| Formula | Space group | Case | Method | Remark | Mean density of states in a window of roughly ±0.4 eV centred on E$_{F}$ [states/eV per atom] |
|---|---|---|---|---|---|
| Mo$_{3}$VS$_{3}$Te$_{5}$ | P1 | neutral interstitial S ($\mathrm{S_{i}}$), 24-atom supercell | HSEsol | doubtful: the cells may differ in a second way, such as a distortion that only some of them made, so their differences needn't come from the stated change | 0.209 |